{"formula": "LaCl₃(s)", "sg": "P63/m", "case": "etch reaction LaCl3(s) + HI(g) → LaCl2I(g) + HCl(g)", "xc": "rev-vdW-DF2//r2SCAN+rVV10", "remark": "only r2SCAN+rVV10 has a lab check's verdict", "overall reaction energy per atom removed [eV]": 3.24}